Within HSE06, B on N's site in BN (F-43m) (charge 0, spin 1, about Cs symmetry, nucleus: B with 4 N at 1.56 to 1.57 Å, 3.97 Å from the atom with the most spin, mean of 4 alike) (remark: the ground state is unsure) is found to have a quadrupole coupling eQVzz/h of ¹¹B of 0.14 MHz, a net spin on the atom (in its Voronoi cell) of 0.013 electrons, a net s spin on the atom (in its PAW sphere) of 0.002 electrons and a net p spin on the atom (in its PAW sphere) of 0.009 electrons.